Computed values

According to r2SCAN, Rh$_\text{Ti}$ in tetragonal STO in #140 (net spin 2 μB at charge +1 and 1 μB at charge 0) (remark: depends on the cell's size; may include a distortion of the host itself; this method missed its lab check) has a (+/0) defect level above the top of the valence band of 0.59 eV and a (+/0) defect level below the bottom of the conduction band of 1.72 eV. At the RPBE//rev-vdW-DF2 level, the reaction N2H4* → 2 NH2* on Mo(321) precovered with 1.2 C6H6 per nm² (1.67 nm² cell) (remark: no saddle was found on the path) shows a maximum energy along the proposed reaction path, relative to the adsorbed reactant of 0.09 eV and a maximum energy along the proposed path relative to the separately adsorbed products of 3.64 eV. According to PBEsol on HSE06 geometries, Mn on Ga's site next to interstitial Be in wurtzite GaN in P63mc (charge +2, spin 2, about Cs symmetry, nucleus: Mn with 4 N at 1.93 to 2.21 Å, part of the defect and with the most spin) (remark: not checked against measurements) has a ⁵⁵Mn quadrupole coupling constant C$_Q$ of 66.4 MHz. At the r2SCAN level, Al3Sc in Pm-3m (L12 structure, under a constant hydrostatic pressure of 4 GPa, in tension along [111], other stresses relaxed, stress and strain counted from the hydrostatic state) shows a σ$_{true}$ (tension, ε = 15%) of 19.4 GPa.